- cadmium selenide [P42/mnm, No. 136], (001) face, 4.3 Å film: HSE06 hybrid DFT mean nearest-neighbour distance 2.518 Å, distance between the top and bottom atomic planes of the slab 2.646 Å, minimum interatomic distance 2.518 Å
- Cs2CaCdI6, (10-10) film, about 7 Å thick, with Br for the outermost I: DFT (PBEsol) mean nearest-neighbour distance 3.066 Å, out-of-plane distance between the outermost atoms 4.232 Å, minimum distance d_min from a substitution site to any atom in the rest of the slab 2.724 Å
- Ga3As2Sb [P31m, No. 157], (10-10) face, 6.2 Å film: r2SCAN meta-GGA mean nearest-neighbour distance 2.475 Å, distance between the top and bottom atomic planes of the slab 4.776 Å, minimum interatomic distance 2.415 Å
- EuCuOSe [P4/nmm, No. 129], (100) face, 7.8 Å film: DFT (PBEsol) mean nearest-neighbour distance 2.288 Å, distance between the top and bottom atomic planes of the slab 6.057 Å, minimum interatomic distance 2.170 Å
- Fr5Br2I3 [C2/m, No. 12], (110) face, 5.1 Å film: HSE06 hybrid DFT mean nearest-neighbour distance 3.646 Å, distance between the top and bottom atomic planes of the slab 3.438 Å, minimum interatomic distance 3.519 Å
- tungsten nickel phosphide W2NiP3 [C2/m, No. 12], (100) face, 6.1 Å film: r2SCAN meta-GGA mean nearest-neighbour distance 2.338 Å, distance between the top and bottom atomic planes of the slab 4.761 Å, minimum interatomic distance 2.283 Å
- intermetallic Pd8AuSn6 [R-3, No. 148], (11-20) face, 7.8 Å film: DFT (PBEsol) mean nearest-neighbour distance 2.635 Å, distance between the top and bottom atomic planes of the slab 6.508 Å, minimum interatomic distance 2.537 Å
- tantalum diarsenide [C2/m, No. 12], (010) face, 5.1 Å film: r2SCAN meta-GGA mean nearest-neighbour distance 2.572 Å, distance between the top and bottom atomic planes of the slab 3.766 Å, minimum interatomic distance 2.438 Å
- Cd2SSe [P3m1], (11-20) surface, 4.2 Å film: r2SCAN meta-GGA mean nearest-neighbour distance 2.500 Å, distance between the top and bottom atomic planes of the slab 2.712 Å, minimum interatomic distance 2.468 Å
- titanium germanide Ti3Ge [Cmcm, No. 63], (110) face, 10.0 Å film: r2SCAN meta-GGA mean nearest-neighbour distance 2.629 Å, distance between the top and bottom atomic planes of the slab 8.315 Å, minimum interatomic distance 2.500 Å
- barium strontium scandium oxide BaSr2Sc2O6 [I4/mmm, No. 139], (101) face, 8.0 Å film: HSE06 hybrid DFT mean nearest-neighbour distance 2.132 Å, distance between the top and bottom atomic planes of the slab 7.585 Å, minimum interatomic distance 1.925 Å
- intermetallic BaCu2In [P63/mmc, No. 194], (10-10) face, 7.8 Å film: r2SCAN meta-GGA mean nearest-neighbour distance 2.674 Å, distance between the top and bottom atomic planes of the slab 6.768 Å, minimum interatomic distance 2.498 Å